Calculated properties

Crystal, Case, Method, Total magnetic moment μ_tot (spin contribution) [μB]
"one N atom on free-standing monolayer h-BN with a 21.8° tilt boundary of pentagons and heptagons, with B-B bonds", "the relaxed defect's two sides differ, and one is called the upper, where it lands from below", HSE06-D3(BJ) on r2SCAN+rVV10 geometries, 1